DFT results

One Ne atom in phosphosilicate glass (PSG) with P:Si = 1:8 (Si32P4O74 model) (bottleneck in one glass cell, saddle-point geometry, ring composition 9 Si + 1 P + 10 O, center-to-nearest-atom distance 2.15 Å in the unperturbed host, shortest contact r(Ne···O) = 2.46 Å) was studied in r²SCAN+rVV10 (remark: the glass is a bond-switching model), where its Bader charge of Ne equals -0.03 e, its largest displacement of an atom of the glass equals 0.35 Å and its strain energy of the glass equals 0.14 eV.
One Ne atom in a-C:H with a hydrogen content of 36 at.% (simulation cell C96H54) (TS for passage through one cell's bottleneck, a ring of 21 C, centre 1.44 Å from the closest atom of the undisturbed matrix, closest approach of guest Ne to host H 1.91 Å) was studied in r²SCAN+rVV10 (remark: the glass is a bond-switching model), where its Bader charge of Ne equals -0.04 e, its largest displacement of an atom of the glass equals 0.59 Å and its strain energy of the glass equals 0.29 eV.
Within r²SCAN+rVV10, one Ne atom in amorphous SiO2 (at one cell's lowest site, centred 3.02 Å from the nearest atom of the undisturbed glass, closest contact Ne to O 3.04 Å, at rest) (remark: a learned potential made the glass) is found to have a Bader charge of Ne of -0.01 e, a largest displacement of an atom of the glass of 0.02 Å and a strain energy of the glass of 0.00 eV.
One Ne atom in amorphous Si44N62H26 (a model of SiN:H at 20 at.% H concentration) (static geometry at the minimum-energy site of one simulation cell, centre 2.65 Å from the closest atom of the guest-free glass, closest contact Ne···H = 2.65 Å) was studied in r²SCAN+rVV10 (remark: the glass is a bond-switching model), where its Bader charge of Ne equals -0.02 e, its largest displacement of an atom of the glass equals 0.02 Å and its strain energy of the glass equals 0.00 eV.
Within r²SCAN+rVV10, one Ne atom in HfO2 (amorphous) (transition state at a single cell's bottleneck: centre to nearest atom of the empty glass 1.47 Å, ring composition 4 Hf and 4 O, shortest guest–glass separation Ne···O 2.12 Å) (remark: a learned potential made the glass; bonds of the glass change) is found to have a Bader charge of Ne of -0.06 e, a largest displacement of an atom of the glass of 0.72 Å and a strain energy of the glass of 1.23 eV.
One Ne atom in porous organosilicate glass (SiCOH) with two methyl groups to three Si (modelled as Si27C18O45H54) (at one cell's bottleneck, centred 2.69 Å from the nearest atom of the undisturbed glass, closest contact Ne to H 2.71 Å, at the transition state) was studied in r²SCAN+rVV10 (remark: the glass is a bond-switching model; a lower path may be missing; the top is approximate, as no saddle converged), where its Bader charge of Ne equals -0.01 e, its largest displacement of an atom of the glass equals 0.06 Å and its strain energy of the glass equals 0.00 eV.
Within r²SCAN+rVV10, one Ne atom in H12Si108 model of a-Si:H with 10% H (static geometry at the minimum-energy site of one simulation cell, centre 2.27 Å from the closest atom of the guest-free glass, closest contact Ne···H = 2.35 Å) (remark: a learned potential made the glass) is found to have a Bader charge of Ne of -0.04 e, a largest displacement of an atom of the glass of 0.09 Å and a strain energy of the glass of 0.01 eV.
Within r²SCAN+rVV10, one Ne atom in threefold-coordinated (sp²) amorphous BN (transition state at a single cell's bottleneck: centre to nearest atom of the empty glass 2.17 Å, ring composition 9 B and 9 N, shortest guest–glass separation Ne···N 2.36 Å) (remark: the glass is a bond-switching model) is found to have a Bader charge of Ne of -0.04 e, a largest displacement of an atom of the glass of 0.21 Å and a strain energy of the glass of 0.16 eV.